Calculated properties

Ba6RhPd2Au (space group R3) / TM / electronic density of states near the Fermi level (within about 0.4 eV): 0.640 states/eV per atom